Calculated properties

With r²SCAN, we obtain for L21 ScNi₂Ga a G-modulus of 56.6 GPa, a Young's modulus E of 150 GPa, a Poisson ratio (ν) of 0.33, a ρ of 7.18 g/cm3, an inverse volume compressibility of 147 GPa and a universal elastic anisotropy index of 0.71. With r²SCAN, we obtain for Sc₂AsSe (space group R3m) a G-modulus of 54.0 GPa, a Young's modulus E of 134 GPa, a Poisson ratio (ν) of 0.24, a ρ of 4.87 g/cm3, an inverse volume compressibility of 86.2 GPa and a universal elastic anisotropy index of 0.17. Calculations on Sr3Al2N4 (space group C2/c) with r²SCAN yield a G-modulus of 57.4 GPa, a Young's modulus E of 145 GPa, a Poisson ratio (ν) of 0.26, a ρ of 4.52 g/cm3, an inverse volume compressibility of 101 GPa and a universal elastic anisotropy index of 0.61. Experiment gives Sr3Al2N4 (orthorhombic) a density of 4.38 g/cm³ (single crystal, calculated from lattice parameters). With r²SCAN, we obtain for ordered CaRh₂Sn₁.₅Ge₀.₅ (space group P4̄m2) a G-modulus of 24.0 GPa, a Young's modulus E of 67.1 GPa, a Poisson ratio (ν) of 0.40, a ρ of 7.44 g/cm3, an inverse volume compressibility of 109 GPa and a universal elastic anisotropy index of 0.28. With r²SCAN, we obtain for SmMnSi2 (space group Cmcm) a G-modulus of 70.5 GPa, a Young's modulus E of 167 GPa, a Poisson ratio (ν) of 0.19, a ρ of 6.05 g/cm3, an inverse volume compressibility of 88.4 GPa and a universal elastic anisotropy index of 0.22. With r²SCAN, we obtain for Sr₂PdGa₃Al₄ (space group P4̄m2) a G-modulus of 32.2 GPa, a Young's modulus E of 83.1 GPa, a Poisson ratio (ν) of 0.29, a ρ of 4.80 g/cm3, an inverse volume compressibility of 65.8 GPa and a universal elastic anisotropy index of 0.04. Calculations on Ni₅CoS₈ (space group F4̄3m) with r²SCAN yield a G-modulus of 49.4 GPa, a Young's modulus E of 126 GPa, a Poisson ratio (ν) of 0.27, a ρ of 4.77 g/cm3, an inverse volume compressibility of 92.3 GPa and a universal elastic anisotropy index of 0.02. Calculations on BaSeO4 (space group P21/c) with r²SCAN yield a G-modulus of 23.6 GPa, a Young's modulus E of 61.5 GPa, a Poisson ratio (ν) of 0.30, a ρ of 4.68 g/cm3, an inverse volume compressibility of 51.2 GPa and a universal elastic anisotropy index of 0.90.